Simulation summary

We ran r2SCAN ΔSCF on HSE06 geometries on an O atom (bonded to 4 Ga at 1.97 to 2.14 Å; 0.2 Å from the defect's centre; 1.6 Å into the GaN from the interface at the Ga face (0001) of GaN) at an N vacancy (charge +3; 1.5 Å into the GaN from the interface at the Ga face (0001) of GaN) in a stack of (0001) GaN capped with Al2O3 (remark: atoms' shifts narrowly missed their lab check; one small model of the interface; the glass has partly ordered; includes a wider rearrangement of the stack; atoms move off their sites; includes this model's interface dipole) and found that its O 1s BE shift (reference: mean peak position inside the amorphous Al2O3, defect absent) is 0.98 eV.
We ran HSE06 ΔSCF on r2SCAN geometries on the (Ge_{Zr} + Sr_{Zr}) complex in m-ZrO2 (charge -2, atom: O with 1 Ge at 1.81 Å, 1 Zr at 2.10 Å and 1 Sr at 2.39 Å, 1.8 Å from the defect) (remark: such values missed their lab check) and found that its O 1s binding energy shift with respect to the corresponding site in the pristine bulk is -0.58 eV and its O 1s core-level binding energy shift relative to the average over O sites in the perfect crystal is -0.83 eV.
We ran r2SCAN ΔSCF on HSE06 geometries on an O atom (bonded to 2 Si at 1.62 to 1.63 Å with an angle of 132°; 2.6 Å from the defect's centre; 2.2 Å into the amorphous SiO2 from the SiO2/HfO2 interface nearest the channel's upper face) at an O vacancy (charge 0; 1.0 Å into the amorphous SiO2 from the SiO2/HfO2 interface nearest the channel's upper face) in a stack of HfO2/SiO2 on Si(110) (remark: atoms' shifts narrowly missed their lab check; one small model of the interface) and found that its E_B(O 1s) − mean E_B(O 1s, interior of defect-free a-SiO2 on the upper channel face) is -0.12 eV.
We ran HSE06 ΔSCF on r2SCAN geometries on an O atom (of a hydroxyl; neighbours In at 2.11 Å (which has 6 O), In at 2.14 Å (6 O), In at 2.35 Å (6 O); H at 0.975 Å; 0.97 Å from the defect) at interstitial H (charge -1; as a hydroxyl; nearest metals In at 2.4 Å, In at 2.5 Å, In at 2.5 Å, In at 2.6 Å and Ga at 3.0 Å) in amorphous ternary oxide containing indium and gallium in a mole ratio of 2 to 1 (remark: a learned potential made the glass; metals trap two of the electrons, and in HSE06 such forms are almost never as stable as charge +1; includes a lasting rearrangement of the glass; without the cell's charged background, about 0.2 eV higher per unit of positive charge) and found that its O 1s BE shift vs. mean O BE of the defect-free film is 1.34 eV.